Calculated properties

formula; space group; functional; lowest Γ-point phonon frequency excluding acoustic modes (imaginary reported as negative) [1/cm]
15R-SiC; -; hybrid DFT (HSE06); 169.7
V2WC2; R3m, rhombohedral; hybrid DFT (HSE06); 117.6
HfTe; Pnma, orthorhombic; PET-OMat-S (machine-learned potential); 73.98
Y4Hf3ZrAs4; C2/m, monoclinic; PET-OMat-S (machine-learned potential); 48.34